K$_2$CdF$_2$Br$_2$ [P4/mmm] / LDA / formation energy -2.38 eV per atom